Sc2TiNbGe2(001) slab (P-4m2), 7.3 Å film / r²SCAN+SOC / density of states within about 0.2 eV of the Fermi level: 0.504 states/eV per atom